Simulation summary

PbIn2ZnAs4 (I-42m); PBEsol; crystallographic density D_x 6.092 g/cm3; avg. NN distance r_NN 2.535 Å; lattice parameter along the a axis 6.006 Å; cell parameter along the c axis 12.12 Å; mean Pb-site bond distance (CN = 4) 2.722 Å